Compound	Symmetry	Method	Remark	Energy of mixing from SiO2 and GeO2 in the Fd-3m structure [meV/atom]
SiGe$_{3}$O$_{8}$	P$\bar{4}$m2, tetragonal	SevenNet-0 (machine-learned potential)	doubtful: the cell and its end members may not have kept one structure	4.737